Calculated properties

| Compound | Symmetry | Functional | Net moment [μB per atom] |
|---|---|---|---|
| BiO4Tl5 | P-1, No. 2 | DFT (r2SCAN) | 0.00 |